[MS0] TlLaNa2I6 (R3), V(Na)^{0} (site 2 of 2), 30 atoms/cell: total magnetic moment per cell = 1.012 Bohr magnetons, maximum site-projected spin moment = 0.193 Bohr magnetons
[r2SCAN+rVV10] NiMoB2 (P21/m), (010)-oriented surface, 9.1 Å thin film: WF = 5.01 eV